Task: estimate the GGA-PBE result for Mg3SeBr4 (I212121, #24).
Answer: E_f -1.40 eV/atom

Q: What does r2SCAN meta-GGA give for MnZnGe (P4/nmm, #129)?
A: The E_f is -0.07 eV/atom.